GGA-PBEsol gives GaCuPd4As (No. 123) (remark: doubtful) a DOS within ~0.2 eV of E_F of 0.450 states/eV per atom. MS0 gives ordered In0.5Al0.5Ag3 (No. 187) a DOS within ~0.2 eV of E_F of 0.292 states/eV per atom. r2SCAN+rVV10 gives ZrCoNi4 (F-43m) (at 2.5 GPa) a DOS within ~0.2 eV of E_F of 0.637 states/eV per atom, a spin polarization around the Fermi energy of -45.21 % and a highest spin moment of any atom of 1.829 μB. optB88-vdW predicts that Ni4AgW (No. 216) has a DOS within ~0.2 eV of E_F of 1.038 states/eV per atom. MS2 predicts that TaSi (No. 141) (lattice parameters set to TaAl values) has a DOS within ~0.2 eV of E_F of 0.755 states/eV per atom and a Fermi-surface average of v_F of 4.358 10⁵ m/s. r²SCAN predicts that Al2MoTi2 (No. 38) has a DOS within ~0.2 eV of E_F of 0.679 states/eV per atom, an intraband plasma frequency ω_p (isotropic average) of 3.550 eV and a directionally averaged resistivity–mean free path product of 13.74 10⁻¹⁶ Ω m². MS-PBEl predicts that Ba4GeP (No. 123) has a DOS within ~0.2 eV of E_F of 0.632 states/eV per atom. LAK gives NiRh4Al5 (P4/m) a DOS within ~0.2 eV of E_F of 0.365 states/eV per atom. GGA-PBEsol gives AlIn2P3 (No. 164) a DOS within ~0.2 eV of E_F of 0.476 states/eV per atom, an intraband plasma frequency ω_p (isotropic average) of 5.497 eV, a Drude ħω_p (ab-plane component) of 5.394 eV, an intraband plasma energy for polarisation parallel to the c axis of 5.696 eV, a directionally averaged resistivity–mean free path product of 11.70 10⁻¹⁶ Ω m² and an in-plane ρλ product of 12.16 10⁻¹⁶ Ω m². HSE03+SOC predicts that CaScNi2As2 (P-3m1) has a DOS within ~0.2 eV of E_F of 0.309 states/eV per atom. HSE predicts that Ga2MgGe2 (No. 139) has a DOS within ~0.2 eV of E_F of 0.310 states/eV per atom. GGA-PBEsol gives SnInZr2 (No. 123) a DOS within ~0.2 eV of E_F of 0.552 states/eV per atom, a Fermi-surface average of v_F of 5.112 10⁵ m/s, a Hill-averaged shear modulus G_H of 32.62 GPa, a Young's modulus E in the Hill approximation of 88.73 GPa, a second-order elastic constant C11 of 180.2 GPa and a second-order elastic constant C12 of 53.30 GPa. LDA predicts that AgPdSc2 (No. 225) has a DOS within ~0.2 eV of E_F of 0.801 states/eV per atom and a Fermi-surface average of v_F of 4.666 10⁵ m/s. vdW-DF3-opt1 predicts that Ag3Cd2 (No. 71) (-4.5% strain along [001], no Poisson relaxation) has a DOS within ~0.2 eV of E_F of 0.278 states/eV per atom. r²SCAN gives NbTaHf2Ge2 (No. 71) (+1.5% shear deformation between [001] and [010]) a DOS within ~0.2 eV of E_F of 0.404 states/eV per atom, an elastic strain energy of 1.065 meV/atom and a tangential stress of 1.244 GPa. optB88-vdW predicts that hafnium digermanide (No. 63) has a DOS within ~0.2 eV of E_F of 0.266 states/eV per atom.